With revPBE+D3(BJ), we obtain for Si3P4 [P63/m] (remark: doubtful: it includes the strain energy of another functional's geometry) an E_form of 0.1 eV/atom.
With PW91, we obtain for zinc blende gallium bismuthide a density of states N(E) averaged over approximately E_F ± 0.2 eV of 0.104 states/eV per atom.
With PBEsol, we obtain for Heusler MnNi2Ge (-1.5% uniaxial strain along [001]) a density of states N(E) averaged over approximately E_F ± 0.2 eV of 0.661 states/eV per atom, an average Fermi velocity of 4.010 10⁵ m/s, an electron spin polarization in an energy window around E_F of -25.38 %, a maximum site-projected spin moment of 3.244 μ_B, a strain energy per atom of 0.030 meV per atom and a σ_uniaxial (tensile > 0) of -0.057 GPa.
Calculations on trigonal RuRhCo2 [P3m1, no. 156] with PET-OMat-S (machine-learned potential) yield an E_form of 0.1 eV/atom.